Task: estimate the r²SCAN + SOC result for free carriers (electrons) in zinc germanium arsenide (space group P-4m2) (remark: The undoped crystal's own electrons and holes change the coefficient by 10 μV/K or more up to 10¹⁹ per cm³ at 300 K, up to 10²⁰ at 600 K and up to 10²⁰ at 900 K, and the second set's often at heavier doping and lower temperature too. Those values hang on the overlap, and on giving electrons and holes the same relaxation time. r2SCAN can close a real gap).
Answer: Seebeck coefficient at 600 K and a carrier concentration of 1e+18 cm⁻³ -8 μV/K, Seebeck coefficient at 600 K and a carrier concentration of 1e+19 cm⁻³ -15 μV/K and Seebeck coefficient at 600 K and a carrier concentration of 1e+20 cm⁻³ -61 μV/K

Q: What does r²SCAN give for Sr2MgF6 (space group I4/mmm)?
A: The V/N is 13 A^3/atom.

Task: estimate the r²SCAN result for Mg6ZrO8 (space group Fm-3m) (at 300 K).
Answer: cutoff frequency for 50% of the phonon heat transport in 100 nm grains 115 1/cm and cutoff frequency for 90% of the phonon heat transport in 100 nm grains 285 1/cm

Q: What does HSE06 + SOC give for electrons in La5Pb3P (space group P63/mcm)?
A: The Seebeck coefficient at 600 K and a carrier concentration of 1e+18 cm⁻³ is -31 μV/K, the Seebeck coefficient at 600 K and a carrier concentration of 1e+19 cm⁻³ is -35 μV/K, the Seebeck coefficient at 600 K and a carrier concentration of 1e+20 cm⁻³ is -70 μV/K and the Seebeck coefficient at 600 K and a carrier concentration of 1e+21 cm⁻³ is -72 μV/K.

Task: estimate the r²SCAN result for Cu3Nb(PO4)4 (space group Pm) (remark: has imaginary modes).
Answer: phonon ω_min (imaginary modes negative) -82 1/cm

Task: estimate the r²SCAN result for SrSiN2 (space group P2_1/c).
Answer: strongest IR peak position 973 1/cm, absolute infrared intensity of the most intense band 1005 km/mol, sum of IR intensities 4221 km/mol and highest LO frequency of the IR-active modes 1087 1/cm

Task: estimate the r²SCAN + SOC result for free carriers (electrons) in Ga2SnO4 (space group Ama2).
Answer: Seebeck coefficient at 900 K and a carrier concentration of 1e+18 cm⁻³ -746 μV/K, Seebeck coefficient at 900 K and a carrier concentration of 1e+19 cm⁻³ -548 μV/K, Seebeck coefficient at 900 K and a carrier concentration of 1e+20 cm⁻³ -351 μV/K and Seebeck coefficient at 900 K and a carrier concentration of 1e+21 cm⁻³ -161 μV/K

Q: What does r²SCAN+U give for calcium manganate (space group Pnma)?
A: The rms displacement u_rms of Ca along [100] at T = 298 K is 0.077 Å, the rms displacement u_rms of Ca along [010] at T = 298 K is 0.074 Å, the √⟨u_c²⟩ of Ca at 298 K is 0.075 Å, the rms displacement u_rms of Mn along [100] at T = 298 K is 0.051 Å, the rms displacement u_rms of Mn along [010] at T = 298 K is 0.051 Å and the √⟨u_c²⟩ of Mn at 298 K is 0.051 Å.